First-principles data

cubic Ti$_7$Ni in Im$\bar{3}$m by MEAM (force field) → bulk modulus 113 GPa
monoclinic Sn$_6$In$_6$P$_2$N in C2/m by PET-OMat-S (machine-learned potential) → bulk modulus 39 GPa
L12 Cu$_3$Ag in Pm$\bar{3}$m by DFT (LDA) → bulk modulus 172 GPa
HfTa3 in Fm-3m by BEEF-vdW → bulk modulus 169 GPa
trigonal Ti$_2$Sn$_2$S$_7$Se in P3m1 by PET-OMAD-S+D3(BJ) (machine-learned potential) → bulk modulus 49 GPa
cubic Hf$_3$TaC$_4$ in Pm$\bar{3}$m by DFT-r2SCAN → bulk modulus 277 GPa
hexagonal MoRuCo in P6$_3$/mmc by PET-OMat-S (machine-learned potential) → bulk modulus 268 GPa
tetragonal BaMgAu in P4/nmm by DFT-PBEsol → bulk modulus 25 GPa